Calculated properties

CuHg4 (I4/mmm) by LDA → density of states within about 0.2 eV of the Fermi energy 0.348 states/eV per atom
HgAl2PbBr4 (C2/m), on the lattice of HgTl2PbBr4 by optB86b-vdW → density of states within about 0.2 eV of the Fermi energy 0.110 states/eV per atom
TaCu2Al3 (P4/mmm) by vdW-DF2 → density of states within about 0.2 eV of the Fermi energy 0.434 states/eV per atom
AgLiPtSb (F-43m) by GGA-PBEsol → density of states within about 0.2 eV of the Fermi energy 0.283 states/eV per atom, avg. Fermi velocity v_F 8.542 10⁵ m/s, elastic modulus C11 109.0 GPa, elastic modulus C12 112.7 GPa, elastic modulus C44 43.56 GPa
Ta3Mo5 (P-4m2) by GGA-PBEsol → density of states within about 0.2 eV of the Fermi energy 0.525 states/eV per atom, isotropic shear modulus μ (Hill approximation) 104.7 GPa, Young's modulus (Voigt–Reuss–Hill average) 276.4 GPa, elastic modulus C11 385.8 GPa, elastic modulus C12 216.3 GPa, elastic modulus C13 165.9 GPa
VW3 (Cmmm) by r²SCAN+rVV10 → density of states within about 0.2 eV of the Fermi energy 0.459 states/eV per atom, avg. Fermi velocity v_F 6.152 10⁵ m/s
ordered Ta0.5Nb0.5Pd (P4/mmm) by r²SCAN → density of states within about 0.2 eV of the Fermi energy 0.760 states/eV per atom, intraband plasma frequency ω_p (isotropic average) 6.427 eV, in-plane Drude plasma frequency 6.319 eV, ħω_p,c 6.638 eV, direction-averaged ρλ 7.300 10⁻¹⁶ Ω m², basal-plane resistivity scaling figure of merit (ρ_0λ) 7.371 10⁻¹⁶ Ω m²
ZrS (P4/nmm), -1.6% biaxial strain in the (110) plane by GGA-PBEsol → density of states within about 0.2 eV of the Fermi energy 0.633 states/eV per atom, strain energy per atom 10.25 meV/atom, mean biaxial stress (tension positive) -6.261 GPa
SnInNi (Ima2) by r²SCAN+rVV10 (remark: doubtful) → density of states within about 0.2 eV of the Fermi energy 0.471 states/eV per atom
TlPt5 (Cmmm) by HSE → density of states within about 0.2 eV of the Fermi energy 0.648 states/eV per atom
Pd3VSe4 (P-43m) by r²SCAN → density of states within about 0.2 eV of the Fermi energy 1.042 states/eV per atom, elastic modulus C11 51.91 GPa, elastic modulus C12 25.68 GPa, elastic modulus C44 -7.12 GPa
GaGeSbSe4 (R3m), in the ScGeSbSe4 lattice by rVV10 → density of states within about 0.2 eV of the Fermi energy 0.178 states/eV per atom
AlCu2Ni2 (I4/mmm), -1% equibiaxial strain in (001) by GGA-PBEsol → density of states within about 0.2 eV of the Fermi energy 0.427 states/eV per atom, strain energy per atom 0.634 meV/atom, mean biaxial stress (tension positive) -0.773 GPa
HfTiMoZn (F-43m) by HSE → density of states within about 0.2 eV of the Fermi energy 0.720 states/eV per atom, avg. Fermi velocity v_F 4.058 10⁵ m/s, isotropic shear modulus μ (Hill approximation) 43.64 GPa, Young's modulus (Voigt–Reuss–Hill average) 119.3 GPa, elastic modulus C11 203.6 GPa, elastic modulus C12 122.6 GPa
La2Mg3Ca (P4/mmm), in the SrMg3La2 lattice by r²SCAN → density of states within about 0.2 eV of the Fermi energy 0.868 states/eV per atom, intraband plasma frequency ω_p (isotropic average) 2.648 eV, in-plane Drude plasma frequency 2.617 eV, ħω_p,c 2.710 eV, direction-averaged ρλ 26.45 10⁻¹⁶ Ω m², basal-plane resistivity scaling figure of merit (ρ_0λ) 26.23 10⁻¹⁶ Ω m²
GaZrSc2C (P4/mmm) by r²SCAN → density of states within about 0.2 eV of the Fermi energy 0.376 states/eV per atom